DFT results

| Formula | Symmetry | Case | Theory | Result |
|---|---|---|---|---|
| Mn4CuAl5 | No. 123 | Al_Mn× (site 2 of 2), 40-atom cell | DFT (PBEsol) | density of states within about 0.4 eV of the Fermi level 0.552 states/eV per atom; spin polarisation near the Fermi level -32.62 %; net spin moment of the cell 31.47 μB; largest spin moment on one atom 2.227 μB |
| ZrPtS3Te | No. 156 | As_S (site 3 of 3), 8.33% As | rVV10 | density of states within about 0.4 eV of the Fermi level 0.368 states/eV per atom |